Calculated properties

Task: estimate the harmonic transition-state theory on rev-vdW-DF2 result for CH3N(CH2)NH2* dissociation to CH3N(CH)NH2* + H* at the (111) surface of nickel (remark: this method missed its lab check on barriers).
Answer: log10 of the forward rate coefficient in s⁻¹ at 200 °C 8.2, log10 of the forward rate coefficient in s⁻¹ at 300 °C 9.0, log10 of the forward rate coefficient in s⁻¹ at 400 °C 9.7 and log10 kb (s⁻¹ per site, unit coverages) at 300 °C 6.2

Task: estimate the harmonic transition-state theory on RPBE//rev-vdW-DF2 result for the reaction acac* + HI* → Hacac* + I* on Ru(0001) (Hacac: acetylacetone (enol), acac: acetylacetonate) (remark: a lower minimum lies just before the saddle).
Answer: base-10 logarithm of the per-site forward rate constant in s⁻¹ at 200 °C and unit coverages 10.6, base-10 logarithm of the per-site forward rate constant in s⁻¹ at 300 °C and unit coverages 10.8 and base-10 logarithm of the per-site forward rate constant in s⁻¹ at 400 °C and unit coverages 10.9

Task: estimate the harmonic transition-state theory on RPBE//rev-vdW-DF2 result for the surface reaction Al(CH3CH(CH3)O)(ads) → Al(ads) + CH3CH(CH3)O(ads) on Al3Ti(110) with Al termination.
Answer: log10 of the forward rate coefficient in s⁻¹ at 200 °C 4.1, log10 of the forward rate coefficient in s⁻¹ at 300 °C 5.5, log10 of the forward rate coefficient in s⁻¹ at 400 °C 6.4 and log10 kb (s⁻¹ per site, unit coverages) at 300 °C 6.9

Task: estimate the harmonic transition-state theory on optB88-vdW//rev-vdW-DF2 result for the reaction CH2C* → CHC* + H* on Si-terminated CoSi2(111) (remark: the same calculation in rev-vdW-DF2 missed its lab check on barriers).
Answer: log10 of the forward rate coefficient in s⁻¹ at 200 °C 0.4, log10 of the forward rate coefficient in s⁻¹ at 300 °C 2.4, log10 of the forward rate coefficient in s⁻¹ at 400 °C 3.8 and log10 kb (s⁻¹ per site, unit coverages) at 300 °C 3.8